At the r²SCAN level, a molybdenum atom occupying a hafnium lattice site in monoclinic hafnium oxide (P21/c) (spin-polarized, total moment 2 μB at charge state -2 and 1 μB at charge state -3) (remark: one charge is never the lowest (negative U); one charge would lose its carrier to a band; the host also self-traps holes; such energies were too low in their lab check) shows a vertical emission energy if radiative (hole capture at charge -3) of 3.51 eV.